Calculated properties

Compound  System  Functional  Remark  Potential energy V (zero for the slab at rest with the projectile far away) [eV]
Cl-terminated Si(100)-(2×1) with 6.8 Cl per nm² replaced by F  one impact of a neutral 25 eV Ar atom, normal incidence, b = 1.31 Å and 0.63 Å to Si atoms at 2.5 Å and 3.8 Å below the top respectively, Ts = 0 K, taken at maximum projectile force  r2SCAN  not checked against measurements; one trajectory, not a mean  10.25